Simulation summary

Crystal & Symmetry & Functional & Field gradient Vzz (Cs) [×10²¹ V/m²] & Field gradient's asymmetry (Cs) & Quadrupole coupling size (Cs) [MHz] & Highest NQR line (Cs) [MHz] & Field gradient Vzz (Eu) [×10²¹ V/m²] & Field gradient's asymmetry (Eu) \\
\hline
Cs2EuAt4 & #139 & r2SCAN+rVV10 & -2.14 & 0.00 & 0.177 & 0.038 & -2.64 & 0.00 \\